First-principles data

At the r2SCAN+rVV10 level, PdNiMg₂Sb₂ (#160) shows a current spin polarisation (positive for majority spin) of 0.0 %.
At the r2SCAN+rVV10 level, Ni₂Lu₂I (#194) shows a current spin polarisation (positive for majority spin) of 0.0 %, a √⟨v_F²⟩ of 2.64 10⁵ m/s, a min. plasma freq. over all directions of 1.02 eV, a resistivity × mean free path (ρλ) of 27.2 10⁻¹⁶ Ω m², a resistivity–mean free path product along the most favorable axis of 20.0 10⁻¹⁶ Ω m² and a resistivity × electron MFP, worst axis of 98.3 10⁻¹⁶ Ω m².
At the r2SCAN+rVV10 level, Hf₂BCl₂ (#166) shows a current spin polarisation (positive for majority spin) of 0.0 %, a √⟨v_F²⟩ of 3.89 10⁵ m/s, a min. plasma freq. over all directions of 0.34 eV, a resistivity × mean free path (ρλ) of 25.9 10⁻¹⁶ Ω m², a resistivity–mean free path product along the most favorable axis of 17.3 10⁻¹⁶ Ω m² and a largest principal plasma frequency of 3.45 eV.
At the r2SCAN+rVV10 level, Ru₂ReHf₃Si₃ (#38) shows a current spin polarisation (positive for majority spin) of 0.0 %, a √⟨v_F²⟩ of 5.25 10⁵ m/s, a min. plasma freq. over all directions of 1.74 eV, a resistivity × mean free path (ρλ) of 23.9 10⁻¹⁶ Ω m², a resistivity–mean free path product along the most favorable axis of 10.3 10⁻¹⁶ Ω m² and a resistivity × electron MFP, worst axis of 77.4 10⁻¹⁶ Ω m².
At the r2SCAN+rVV10 level, Lu₃BC₃ (#63) shows a current spin polarisation (positive for majority spin) of 0.0 %, a √⟨v_F²⟩ of 4.78 10⁵ m/s, a min. plasma freq. over all directions of 2.13 eV, a resistivity × mean free path (ρλ) of 51.0 10⁻¹⁶ Ω m², a resistivity–mean free path product along the most favorable axis of 48.7 10⁻¹⁶ Ω m² and a resistivity × electron MFP, worst axis of 52.6 10⁻¹⁶ Ω m².
At the r2SCAN+rVV10 level, ordered Ba₀.₅Sr₀.₅Pt (#187) shows a current spin polarisation (positive for majority spin) of 0.0 %, a √⟨v_F²⟩ of 3.84 10⁵ m/s, a min. plasma freq. over all directions of 1.49 eV, a resistivity × mean free path (ρλ) of 81.8 10⁻¹⁶ Ω m², a resistivity–mean free path product along the most favorable axis of 65.1 10⁻¹⁶ Ω m² and a resistivity × electron MFP, worst axis of 93.8 10⁻¹⁶ Ω m².
At the r2SCAN+rVV10 level, Ca2Tl8N (P-3m1) shows a current spin polarisation (positive for majority spin) of 0.0 %, a √⟨v_F²⟩ of 7.36 10⁵ m/s, a min. plasma freq. over all directions of 1.37 eV, a resistivity × mean free path (ρλ) of 20.4 10⁻¹⁶ Ω m², a resistivity–mean free path product along the most favorable axis of 14.3 10⁻¹⁶ Ω m² and a resistivity × electron MFP, worst axis of 145.0 10⁻¹⁶ Ω m².
At the r2SCAN+rVV10 level, CsZr3RuSb3 (P63/m) shows a current spin polarisation (positive for majority spin) of 25 %, a √⟨v_F²⟩ of 4.35 10⁵ m/s, a min. plasma freq. over all directions of 0.34 eV, a resistivity × mean free path (ρλ) of 47.5 10⁻¹⁶ Ω m², a resistivity–mean free path product along the most favorable axis of 16.2 10⁻¹⁶ Ω m² and a maximum plasma energy ħω_p of 3.73 eV.
At the r²SCAN level, BaTiSe3 (P63/mmc) shows a current spin polarisation (positive for majority spin) of 0.0 %.
At the r²SCAN level, Ni3CdSnS2 (R-3m) shows a current spin polarisation (positive for majority spin) of 0.0 %.
At the r2SCAN+rVV10 level, MgLa₂Si₂ (#127) shows a current spin polarisation (positive for majority spin) of 0.0 %, a √⟨v_F²⟩ of 3.81 10⁵ m/s, a min. plasma freq. over all directions of 2.31 eV, a resistivity × mean free path (ρλ) of 35.3 10⁻¹⁶ Ω m², a resistivity–mean free path product along the most favorable axis of 32.3 10⁻¹⁶ Ω m² and a resistivity × electron MFP, worst axis of 37.1 10⁻¹⁶ Ω m².
At the r²SCAN level, CdTaS2 (P63/mmc) shows a current spin polarisation (positive for majority spin) of 0.0 %.
According to r2SCAN+rVV10, Os₂La₂I (#194) has a current spin polarisation (positive for majority spin) of 0.0 %, a √⟨v_F²⟩ of 2.00 10⁵ m/s, a min. plasma freq. over all directions of 1.35 eV, a resistivity × mean free path (ρλ) of 22.8 10⁻¹⁶ Ω m², a resistivity–mean free path product along the most favorable axis of 18.2 10⁻¹⁶ Ω m² and a resistivity × electron MFP, worst axis of 45.8 10⁻¹⁶ Ω m².
At the r²SCAN level, Ni₄Ba₃P₄H₂ (#139) shows a current spin polarisation (positive for majority spin) of 0.0 %, a min. plasma freq. over all directions of 1.13 eV, a largest principal plasma frequency of 3.34 eV, a resistivity × mean free path (ρλ) of 23.5 10⁻¹⁶ Ω m², a resistivity–mean free path product along the most favorable axis of 16.6 10⁻¹⁶ Ω m² and a resistivity × electron MFP, worst axis of 132.5 10⁻¹⁶ Ω m².
According to r²SCAN, Ti₅SiSb₂ (#140) has a current spin polarisation (positive for majority spin) of 0.0 %, a min. plasma freq. over all directions of 1.94 eV, a largest principal plasma frequency of 3.31 eV, a resistivity × mean free path (ρλ) of 19.8 10⁻¹⁶ Ω m², a resistivity–mean free path product along the most favorable axis of 12.6 10⁻¹⁶ Ω m² and a resistivity × electron MFP, worst axis of 27.9 10⁻¹⁶ Ω m².
According to r²SCAN, GaV₃Nb₂ (#38) has a current spin polarisation (positive for majority spin) of 0.0 %, a min. plasma freq. over all directions of 1.58 eV, a largest principal plasma frequency of 2.87 eV, a resistivity × mean free path (ρλ) of 23.0 10⁻¹⁶ Ω m², a resistivity–mean free path product along the most favorable axis of 14.7 10⁻¹⁶ Ω m² and a resistivity × electron MFP, worst axis of 43.5 10⁻¹⁶ Ω m².
According to r²SCAN, AuCu3-type Pd₃Y has a current spin polarisation (positive for majority spin) of 0.0 %, a min. plasma freq. over all directions of 4.70 eV, a largest principal plasma frequency of 4.70 eV, a resistivity × mean free path (ρλ) of 16.6 10⁻¹⁶ Ω m², a resistivity–mean free path product along the most favorable axis of 16.6 10⁻¹⁶ Ω m² and a resistivity × electron MFP, worst axis of 16.6 10⁻¹⁶ Ω m².
At the r²SCAN level, Hf₂Si (#140) shows a current spin polarisation (positive for majority spin) of 0.0 %.
According to r2SCAN+rVV10, InHf₂C MAX phase (#194) has a current spin polarisation (positive for majority spin) of 0.0 %, a √⟨v_F²⟩ of 7.14 10⁵ m/s, a min. plasma freq. over all directions of 2.08 eV, a resistivity × mean free path (ρλ) of 20.1 10⁻¹⁶ Ω m², a resistivity–mean free path product along the most favorable axis of 14.9 10⁻¹⁶ Ω m² and a resistivity × electron MFP, worst axis of 66.2 10⁻¹⁶ Ω m².
At the r2SCAN+rVV10 level, MoPoTe2 (Pmm2) shows a current spin polarisation (positive for majority spin) of 0.0 %, a √⟨v_F²⟩ of 8.26 10⁵ m/s, a min. plasma freq. over all directions of 0.45 eV, a resistivity × mean free path (ρλ) of 29.3 10⁻¹⁶ Ω m², a resistivity–mean free path product along the most favorable axis of 15.7 10⁻¹⁶ Ω m² and a resistivity × electron MFP, worst axis of 773.9 10⁻¹⁶ Ω m².
According to r2SCAN+rVV10, Al₃Cu₂ (#164) has a current spin polarisation (positive for majority spin) of 0.0 %, a √⟨v_F²⟩ of 10.66 10⁵ m/s, a min. plasma freq. over all directions of 5.79 eV, a resistivity × mean free path (ρλ) of 14.0 10⁻¹⁶ Ω m², a resistivity–mean free path product along the most favorable axis of 13.3 10⁻¹⁶ Ω m² and a resistivity × electron MFP, worst axis of 15.5 10⁻¹⁶ Ω m².
At the r2SCAN+rVV10 level, NdNiSb (P63/mmc) shows a current spin polarisation (positive for majority spin) of 0.0 %, a √⟨v_F²⟩ of 3.96 10⁵ m/s, a min. plasma freq. over all directions of 1.94 eV, a resistivity × mean free path (ρλ) of 27.8 10⁻¹⁶ Ω m², a resistivity–mean free path product along the most favorable axis of 23.4 10⁻¹⁶ Ω m² and a resistivity × electron MFP, worst axis of 44.5 10⁻¹⁶ Ω m².
According to r2SCAN+rVV10, RhK₂P₂ (#63) has a current spin polarisation (positive for majority spin) of 0.0 %, a √⟨v_F²⟩ of 3.24 10⁵ m/s, a min. plasma freq. over all directions of 0.83 eV, a resistivity × mean free path (ρλ) of 32.8 10⁻¹⁶ Ω m², a resistivity–mean free path product along the most favorable axis of 12.7 10⁻¹⁶ Ω m² and a resistivity × electron MFP, worst axis of 190.1 10⁻¹⁶ Ω m².
According to r²SCAN, Ti₂CN (#141) has a current spin polarisation (positive for majority spin) of 0.0 %.
At the r²SCAN level, Al₂PdLi (#225) shows a current spin polarisation (positive for majority spin) of 0.0 %, a min. plasma freq. over all directions of 7.30 eV, a largest principal plasma frequency of 7.30 eV, a resistivity × mean free path (ρλ) of 10.8 10⁻¹⁶ Ω m², a resistivity–mean free path product along the most favorable axis of 10.8 10⁻¹⁶ Ω m² and a resistivity × electron MFP, worst axis of 10.8 10⁻¹⁶ Ω m².
According to r2SCAN+rVV10, Ni₂SbTe₂ (#166) has a current spin polarisation (positive for majority spin) of 0.0 %, a √⟨v_F²⟩ of 6.24 10⁵ m/s, a min. plasma freq. over all directions of 5.33 eV, a resistivity × mean free path (ρλ) of 8.8 10⁻¹⁶ Ω m², a resistivity–mean free path product along the most favorable axis of 8.0 10⁻¹⁶ Ω m² and a resistivity × electron MFP, worst axis of 10.7 10⁻¹⁶ Ω m².
According to r²SCAN, Co₂NbYGe₂Si₂ (#71) has a current spin polarisation (positive for majority spin) of 0.0 %, a min. plasma freq. over all directions of 2.26 eV, a largest principal plasma frequency of 2.95 eV, a resistivity × mean free path (ρλ) of 23.3 10⁻¹⁶ Ω m², a resistivity–mean free path product along the most favorable axis of 19.1 10⁻¹⁶ Ω m² and a resistivity × electron MFP, worst axis of 31.4 10⁻¹⁶ Ω m².
At the r²SCAN level, BiTe₂ (#164) shows a current spin polarisation (positive for majority spin) of 0.0 %, a min. plasma freq. over all directions of 2.43 eV, a largest principal plasma frequency of 3.33 eV, a resistivity × mean free path (ρλ) of 27.2 10⁻¹⁶ Ω m², a resistivity–mean free path product along the most favorable axis of 23.8 10⁻¹⁶ Ω m² and a resistivity × electron MFP, worst axis of 37.8 10⁻¹⁶ Ω m².
At the r2SCAN+rVV10 level, Al₄Li₉ (#12) shows a current spin polarisation (positive for majority spin) of 0.0 %, a √⟨v_F²⟩ of 6.95 10⁵ m/s, a min. plasma freq. over all directions of 3.47 eV, a resistivity × mean free path (ρλ) of 21.6 10⁻¹⁶ Ω m², a resistivity–mean free path product along the most favorable axis of 16.3 10⁻¹⁶ Ω m² and a resistivity × electron MFP, worst axis of 28.8 10⁻¹⁶ Ω m².
According to r²SCAN, NiAs-type NiBi (P63/mmc) has a current spin polarisation (positive for majority spin) of 0.0 %, a min. plasma freq. over all directions of 5.68 eV, a largest principal plasma frequency of 6.72 eV, a resistivity × mean free path (ρλ) of 9.2 10⁻¹⁶ Ω m², a resistivity–mean free path product along the most favorable axis of 8.4 10⁻¹⁶ Ω m² and a resistivity × electron MFP, worst axis of 11.5 10⁻¹⁶ Ω m².
According to r²SCAN, Pd₆La₄Ca₅ (#146) has a current spin polarisation (positive for majority spin) of 0.0 %, a min. plasma freq. over all directions of 1.32 eV, a largest principal plasma frequency of 1.44 eV, a resistivity × mean free path (ρλ) of 57.2 10⁻¹⁶ Ω m², a resistivity–mean free path product along the most favorable axis of 50.6 10⁻¹⁶ Ω m² and a resistivity × electron MFP, worst axis of 61.2 10⁻¹⁶ Ω m².
At the PBE level, In₅Th₃ (#63) shows a current spin polarisation (positive for majority spin) of 0.0 %.